With DFT-PBEsol, we obtain for tetragonal HfMnRhFe [P4₂22, No. 93] an E_f of -0.24 eV/atom.

With LDA+U, we obtain for rhombohedral PbFeC₂O₆ [R-3m, No. 166] a maximum site-projected spin moment of 3.609 μB.